With r2SCAN, we obtain for Nb2MoB2 [P4/mbm] a line resistivity at 8 nm linewidth and 300 K (square cross-section, r2SCAN with any spin-orbit coupling correction) of 26.7 μΩ cm, a Drude scattering time τ at 300 K of 20.4 fs, a phonon contribution to the resistivity at 77 K from Ziman's formula with the r2SCAN functional and any spin-orbit coupling (SOC) correction of 1.44 μΩ cm, a r2SCAN plasma frequency of 3.51 eV, a temperature coefficient of the phonon-limited resistivity at 300 K (r2SCAN, with any spin-orbit correction) of 0.429 % per K and a r2SCAN electrical resistivity anisotropy ratio (max/min, including any SOC correction) of 1.73.